| crystal | case | theory | remark | result |
|---|---|---|---|---|
| C at an interstitial site near the interface between (0001)-oriented 4H-SiC and its Al$_2$O$_3$ overlayer | 2.8 Å into the amorphous Al2O3 from interface 1, the Si face, (0001), of 4H-SiC against Al2O3, bonded to 1 Al + 2 O at charge +2, bonded to 2 Al + 1 H + 1 O at charge -2, Fermi level at the VBM of 4H-SiC, against graphite | hybrid DFT (HSE06) | one site in one model; its depth differs with its charge; not checked against measurements | E^f (q = +2) 1.92 eV |
| a Ga vacancy near the interface of SiO2 on the polar faces of Al0.25Ga0.75N | 3.9 Å into the Al0.25Ga0.75N from interface 2, the N face, (000-1), of Al0.25Ga0.75N against SiO2, at a site bonded to 4 N, Fermi level at the VBM of Al0.25Ga0.75N, against α-Ga | HISS | one site in one model; the defect moves or rebonds away from this site; includes a wider rearrangement of the stack; not converged with the cell's size; a hybrid's energy for a metal is a doubtful reference; not checked against measurements | E^f (q = +4) 2.74 eV |
| an O vacancy near the interface of amorphous Al2O3 on bixbyite In2O3(001) | 4.0 Å into the amorphous Al2O3 from interface 1, at a site bonded to 3 Al, Fermi level at the VBM of bixbyite In2O3, against O2 molecules | hybrid DFT (HSE06) | one site in one model; includes a wider rearrangement of the stack; not converged with the cell's size; a lower structure may be missing; not checked against measurements | E^f (q = +2) -1.55 eV |
| interstitial oxygen in amorphous indium zinc oxide (In:Zn = 2:1) | at a site where it rests at charge 0 as a peroxide ion, with O bonded to In at 2.16 Å, In at 2.36 Å, In at 2.43 Å, In at 2.57 Å, and O bonded to In at 2.20 Å, In at 2.31 Å, Fermi level at the conduction band minimum, against ½O2 | HISS | a learned potential made the glass; not checked against measurements, and a related check on crystals missed; a single hole may be bound too weakly; one site in one model; a lower form of another sort isn't counted | defect formation energy E^f[X^q] for q = -1 0.38 eV |
| an O vacancy near the interface of amorphous SiO2 on β-Ga2O3(010) | 0.8 Å into the β-Ga2O3 from interface 1, at a site bonded to 2 Ga + 1 Si, Fermi level at the VBM of β-Ga2O3, against O2 molecules | hybrid DFT (HSE06) | one site in one model; includes a wider rearrangement of the stack; not checked against measurements | E^f (q = +2) -0.85 eV |
| OH adsorbed on Mo(321) precovered with 1.2 C6H6 per nm² | 1.67 nm² cell | r²SCAN+rVV10//rev-vdW-DF2 | the same calculation in rev-vdW-DF2 missed its lab check on clean surfaces | formation energy referenced to gas-phase H$_2$O and H$_2$ -1.90 eV |
| CH$_2$N on η2-CuAl(001), Al/Cu termination, axes chosen so that b < c < a | - | optB88-vdW//rev-vdW-DF2 | the same calculation in rev-vdW-DF2 missed its lab check | energy of formation from CH$_4$(g), NH$_3$(g) and H$_2$(g) 0.82 eV |
| oxygen vacancy (V_O) close to the interface of ZnO(11$\bar{2}$0) with amorphous Al$_2$O$_3$ | 3.5 Å inside amorphous Al$_2$O$_3$ from interface 2, site coordinated by 3 Al, Fermi level at the valence band maximum of ZnO, relative to O$_2$ molecules | hybrid DFT (HSE06) | one site in one model; not converged with the cell's size; not checked against measurements | E^f (q = +1) 3.20 eV |